DFT results

Formula  Symmetry  Functional  net spin moment [Bohr magnetons per atom]
Co₂O  P3̄1m  MS0  1.47